| formula | symmetry | functional | splitting of the top two valence bands [eV] |
|---|---|---|---|
| monoclinic TbZnB<sub>5</sub>O<sub>10</sub> | P2<sub>1</sub>/c, #14 | DFT-r2SCAN | 0.00 |
| Mg6Sb2PN | Fm-3m | DFT-r2SCAN | 0.00 |
| tetragonal Ag<sub>2</sub>BeSnSe<sub>4</sub> | I-42m, #121 | r²SCAN+rVV10 | 0.00 |
| monoclinic K<sub>2</sub>Zn(NH<sub>2</sub>)<sub>4</sub> | P2<sub>1</sub>/c, #14 | DFT-r2SCAN | 0.00 |
| orthorhombic La<sub>5</sub>Si<sub>3</sub>N<sub>9</sub> | Cmce, #64 | DFT-r2SCAN | 0.00 |
| monoclinic Ru<sub>2</sub>OBr<sub>8</sub> | C2/m, #12 | r²SCAN+rVV10 | 0.04 |
| tetragonal SrSn<sub>3</sub>Te<sub>4</sub> | P4/mmm, #123 | r²SCAN+rVV10 | 0.30 |
| tetragonal KLi<sub>4</sub>TlBi<sub>2</sub> | P4/mmm, #123 | DFT-r2SCAN | 0.00 |
| K2Pt(NO2)4Cl2 | P21/c | DFT-r2SCAN | 0.00 |
| trigonal CsSrHoCl<sub>6</sub> | P312, #149 | r²SCAN+rVV10 | 0.00 |
| monoclinic Sr<sub>2</sub>YTaO<sub>6</sub> | C2/m, #12 | DFT-r2SCAN | 0.04 |
| triclinic La<sub>5</sub>C<sub>2</sub>I<sub>9</sub> | P-1, #2 | r²SCAN+rVV10 | 0.03 |